Simulation summary

A neutral Ni-on-Fe antisite (NiFe) (next to 4 B, 8 Co, 2 Fe and 1 Ni) in orthorhombic NiCo4Fe3B4 (Cmm2) (36-atom cell, from the pure elements) was studied in hybrid DFT (HSE06) (remark: doubtful: it includes the strain energy of another functional's geometry), where its formation energy equals 0.31 eV.
Within PBEsol+U+SOC, the (001) surface plane of monoclinic GaEu (C2/m) (5.2 Å film) is found to have a work function of 2.66 eV.
Within DFT (r2SCAN), a neutral C vacancy defect (VC) (site 2 of 7) in monoclinic TiNb3Hf3C7 (Cm) (42-atom cell) is found to have a density of states within about 0.4 eV of the Fermi level of 0.230 states/eV per atom.
Within hybrid DFT (HSE06), the (001) surface plane of pyrite-type FeTe2 (12.4 Å film) (remark: doubtful: this k-mesh is coarse for a metal) is found to have an electron affinity of 4.26 eV.
Within DFT (r2SCAN), trigonal Nb4Sr4BaO15 (P3m1) is found to have a formation energy of -3.26 eV per atom.
monoclinic ordered In0.4Al0.6N (C2) was studied in DFT (r2SCAN), where its lattice constant a equals 10.21 Å, its lattice constant b equals 4.626 Å and its lattice constant c equals 7.245 Å.
Within r²SCAN+rVV10, MnB (I41/amd) is found to have a density of states within about 0.4 eV of the Fermi level of 0.336 states/eV per atom, a spin polarisation near the Fermi level of -0.36 % and a largest spin moment on one atom of 2.335 μB.
Ga on the Au site (GaAu) in tetragonal AuLaBa2 (P4mm) (1 in 8) was studied in hybrid DFT (HSE06), where its density of states within about 0.4 eV of the Fermi level equals 1.032 states/eV per atom.
A neutral Ga vacancy defect (VGa) (next to 4 P) in orthorhombic Ga4NP2As (Pmm2) (32-atom cell) was studied in DFT-PBEsol, where its computed gap between filled and empty levels equals 0.000 eV.
monoclinic Zn3Fe3Sc6BC2 (C2/m) was studied in PBEsol+DMFT, where its largest lasting moment of a d shell in the paramagnet equals 0.299 μB, its largest instantaneous moment of a d shell equals 1.792 μB and its mass enhancement of the quasiparticles equals 1.260.
Within r²SCAN+rVV10, the (111) surface plane of cubic Mg2Si (11.0 Å film) is found to have an electron affinity of 2.64 eV.
Within PET-MAD-S 1.6 (machine-learned potential), triclinic CaPbBa2Se3S (P1) is found to have a formation energy of -1.95 eV per atom.